Computed values

formula; space group; case; theory; remark; result; lab value
Al1 Cu1 O2; R-3m, rhombohedral; -; WC; -; heat of formation -1.84 eV atom⁻¹; -
Au5 Mn1; P-62m, hexagonal; -; PET-OMat-S (machine-learned potential); -; heat of formation -0.07 eV atom⁻¹; -
Ge2 Ir1; P6/mmm, hexagonal; -; PBEsol; -; V/N 15.8 Å3/atom; -
Cs2 Mg1 Te4 Ti1; I-42m, tetragonal; -; PBEsol; -; "polycrystalline shear modulus in the Voigt-Reuss-Hill approximation 9.56 GPa; VRH-averaged elastic modulus E 24.37 GPa; elastic tensor component C11 31.97 GPa; elastic tensor component C12 9.55 GPa; elastic tensor component C13 8.16 GPa"; -
ordered PbSnSe0.5Te1.5; R3m, rhombohedral; ε_biax = -1% in the (0001) plane; MACE-MPA-0 (machine-learned potential); without LO-TO splitting; highest optical phonon frequency at Γ 151 1/cm; -
Cr1 Mo3; Immm, orthorhombic; ε_biax = +2% in the (001) plane; SevenNet-0 (machine-learned potential); doubtful: it relaxed to a cell whose proportions differ from the given one's by over 8%; "elastic strain energy 7.861 meV/atom; mean in-plane stress σ_∥ (positive = tensile) 4.314 GPa"; -
Cl8 Hg2 Pd1 Rb2; C2/m, monoclinic; -; mBEEF; -; heat of formation -1.26 eV atom⁻¹; -
C1 Ta2 Zr1; P63/mmc, hexagonal; -; SCAN+rVV10; -; near-Fermi-level density of states (DOS, window half-width ≈ 0.2 eV) 0.925 states/eV per atom; -
Nb1 Pt2; Immm, orthorhombic; +1.5% shear, axes [100] and [001]; r2SCAN; -; "near-Fermi-level density of states (DOS, window half-width ≈ 0.2 eV) 0.524 states/eV per atom; average band velocity magnitude at E_F 6.421 10⁵ m/s; elastic strain energy 0.851 meV/atom; stress in shear 1.167 GPa"; -
O5 Ta2; Cmmm, orthorhombic; initially P2/m; HSE06; -; computed electronic band gap 3.68 eV; O5 Ta2 (phase not stated): band gap = 3.85 eV (crystalline)
F6 Mg1 Si1; Fm-3m, cubic; -; PET-MAD-S 1.6 (machine-learned potential); -; "polycrystalline shear modulus in the Voigt-Reuss-Hill approximation 48.08 GPa; VRH-averaged elastic modulus E 122.8 GPa; elastic tensor component C11 220.8 GPa; elastic tensor component C12 26.86 GPa; elastic tensor component C44 28.81 GPa; Poisson's ratio (Voigt–Reuss–Hill average) 0.277"; -
As1 Ca1 Rh1; P-6m2, hexagonal; -; LDA; doubtful: it includes the strain energy of another functional's geometry; heat of formation -0.82 eV atom⁻¹; -